Computed values

FeRh2In (space group P4/mmm); r²SCAN+SOC; magnetic moment 1.17 μB/atom
bismuthinite (Bi2S3) (space group Pnma); DSH; calculated band gap 2.01 eV [experiment: band gap 1.3 eV (298 K)]
Hf3CN (space group R3m); LDA; formation energy -1.34 eV/atom
ordered InP0.5As0.5 (space group P2_1/m); LDA; transverse speed of sound in a polycrystal 2.387 km/s; elastic Debye temperature 267.1 K
RbAuSe (space group Cmcm); PBEsol; highest zone-centre vibration of the computed cell 234.7 cm⁻¹
PbSn2ZnSe4 (space group Cm); r2SCAN; density 5.984 g/cm³; mean distance to the nearest neighbour 2.610 Å; lattice constant a 16.08 Å; lattice constant b 4.151 Å; lattice constant c 7.093 Å; β of the conventional cell 104.5 °
MgZnGeSe4 (space group I-4); PBEsol; formation energy -0.62 eV/atom
Na6S2Se (space group I4/mmm); PBEsol; calculated smallest direct gap 2.227 eV